Computed values

isotropic Eliashberg theory in r2SCAN run on Mo2V4C5 (space group C2/m, No. 12), spin-orbit: if heavy finished: superconducting critical temperature T_c (isotropic Migdal–Eliashberg, r2SCAN, with any spin–orbit coupling correction) = 1.7 K
r²SCAN run on AlTc3Sc2 (space group P63/mmc, No. 194) finished: calculated electronic band gap = 0.00 eV
r²SCAN run on MoBO3 (space group P-62c, No. 190) finished: G-modulus = 57 GPa, Young modulus = 149 GPa
r2SCAN+rVV10 run on rhombohedral germanium selenide finished: ρ = 5.49 g/cc, signed distance to the hull of all other phases (positive above) = 54 meV per atom, cohesive energy of the solid = 3.57 eV/atom; vs measured: GeSe (Pnma): density 5.6 g/cm³, cohesive energy 642 kJ/mol (heats of formation)
r2SCAN+rVV10 run on Al5MgSc2 (space group P4/mmm, No. 123) finished: net magnetic moment μ = 0.00 μB per atom
r²SCAN run on MoTi3 (space group Immm, No. 71) finished: calculated electronic band gap = 0.00 eV
r2SCAN+rVV10 run on HgCdSn2P4 (space group I-4) finished: E_f = -0.08 eV/atom
r2SCAN's bands fitted to HSE06's (with spin-orbit coupling) run on antimony telluride (Sb2Te3) (space group C2/m, No. 12) finished: energy gap E_g of the band structure used, at the HSE06+SOC level = 0.41 eV